formula & space group & system & theory & average nearest-neighbor distance ⟨d$_{NN}$⟩ [angstrom] & slab thickness d between the centres of the outermost atoms [angstrom] & minimum atomic pair distance r$_{min}$ [angstrom] \\
\hline
tantalum tungsten nitride TaW$_2$N$_3$ & P$\bar{6}$m2 & (11$\bar{2}$0) surface, 4.4 Å thick film & DFT (PBE) & 2.111 & 2.770 & 2.083 \\